Calculated properties

Compound; Symmetry; Functional; Energy of formation [eV/atom]
La2Rh4Sn3Bi; #115; r2SCAN; -0.75
ZrGa2Al6; #12; r2SCAN; -0.15